Q: What does DFT (PBEsol) give for Al4CuIr2 [R-3m] (+0.75% shear strain between [1-100] and [11-20])?
A: The lowest optical phonon at the zone centre (negative if imaginary) is 69.74 cm⁻¹.

Q: What does r2SCAN+D4 give for Bi2Se2IBr [Pm] (+1.6% uniaxial strain along [001])?
A: The volume is 34.4 Å³ per atom.